ωB97M-V with measured sublimation enthalpies and rev-vdW-DF2's formation energy of the solid run on reaction W(CO)6(g) + 2 SiH4(g) → WSi2(s) + 6 CO(g) + 4 H2(g) (remark: this method missed its lab check) finished: ΔH_rxn(298 K) = 0.99 eV
CCSD(T) with measured sublimation enthalpies run on reaction RuCl2(CO)3(g) + 2 SiH(CH3)3(g) → Ru(s) + 2 SiCl(CH3)3(g) + 3 CO(g) + H2(g) finished: ΔH_rxn(298 K) = -1.15 eV
CCSD(T) with measured sublimation enthalpies and rev-vdW-DF2's formation energy of the solid run on the reaction 3 Rh(Me-amd)(CO)2(g) + 2 Si2H6(g) → Rh3Si4(s) + 3/2 CH3CHNCH3(g) + 3/2 CH3NCCH2(g) + 3 HCN(g) + 6 CO(g) + 9 H2(g), Me-amd: N,N'-dimethylacetamidinate finished: ΔH_rxn(298 K) = 1.27 eV
ωB97M(2) with measured sublimation enthalpies run on reaction Mo(acac)3(g) + 15/2 CH3CH(CH3)OH(g) → Mo(s) + 15/2 CH3C(CH3)O(g) + 2 CH3CHO(g) + 4 CO(g) + 7 CH4(g), acac: acetylacetonate (remark: the same calculation in ωB97M-V missed its lab check) finished: ΔH_rxn(298 K) = 3.32 eV
ωB97M-V with measured sublimation enthalpies run on reaction Ir(Me-amd)(CO)2(g) + 1/2 H2O2(g) → Ir(s) + CH3NC(CH3)NCH2(g) + 2 CO(g) + H2O(g), Me-amd: N,N'-dimethylacetamidinate (remark: this method missed its lab check) finished: ΔH_rxn(298 K) = -0.09 eV
ωB97M(2) with measured sublimation enthalpies and rev-vdW-DF2's formation energy of the solid run on reaction Ru(acac)3(g) + Al(CH3)3(g) + 1/2 H2(g) → RuAl(s) + Hacac(g) + 1/2 CH3CHCHC(CH3)O(g) + 3/2 CH3CCC(CH3)O(g) + 3/2 HCHO(g) + 3/2 CH4(g) + 1/2 H2O(g), Hacac: acetylacetone (enol), acac: acetylacetonate (remark: the same calculation in ωB97M-V missed its lab check) finished: ΔH_rxn(298 K) = 2.22 eV
ωB97M(2) with measured sublimation enthalpies and rev-vdW-DF2's formation energy of the solid run on reaction Ti(CH3CH(CH3)O)4(g) + 3 Al(CH3CH(CH2)CH3)3(g) → Al3Ti(s) + 9 CH3C(CH2)CH3(g) + 4 CH3C(CH3)O(g) + 13/2 H2(g) (remark: the same calculation in ωB97M-V missed its lab check) finished: ΔH_rxn(298 K) = 11.01 eV
CCSD(T) with measured sublimation enthalpies run on reaction Rh(acac)(CO)2(g) + 3/2 N2H4(g) → Rh(s) + 3 HCN(g) + 4 CO(g) + 5 H2(g), acac: acetylacetonate finished: ΔH_rxn(298 K) = 4.58 eV
ωB97M(2) with measured sublimation enthalpies and rev-vdW-DF2's formation energy of the solid run on reaction Ru(Me-amd)2(CO)2(g) + 6 AlH3(N(CH3)3)(g) → RuAl6(s) + 6 N(CH3)3(g) + 2 CH3CHNCH3(g) + CH3NCH2(g) + 2 CO(g) + 7 H2(g) + NH3(g), Me-amd: N,N'-dimethylacetamidinate (remark: the same calculation in ωB97M-V missed its lab check) finished: ΔH_rxn(298 K) = 0.65 eV
ωB97M(2) with measured sublimation enthalpies and rev-vdW-DF2's formation energy of the solid run on the reaction Ru(EtCp)2(g) + 1/2 Si2H6(g) → RuSi(s) + 2 cyclo[C(CHCH3)CHCHCHCH](g) + 5/2 H2(g) (remark: the same calculation in ωB97M-V missed its lab check) finished: ΔH_rxn(298 K) = 1.77 eV
ωB97M-V with measured sublimation enthalpies and rev-vdW-DF2's formation energy of the solid run on reaction Ir(CH2CHCH2)3(g) + AlCl3(g) + 3 H2(g) → IrAl(s) + 9/2 C2H4(g) + 3 HCl(g) (remark: this method missed its lab check) finished: ΔH_rxn(298 K) = 1.15 eV
ωB97M(2) with measured sublimation enthalpies and rev-vdW-DF2's formation energy of the solid run on the reaction MoF6(g) + 7/6 Si3H8(g) → MoSi2(s) + 3/2 SiF4(g) + 14/3 H2(g) (remark: the same calculation in ωB97M-V missed its lab check) finished: ΔH_rxn(298 K) = -10.40 eV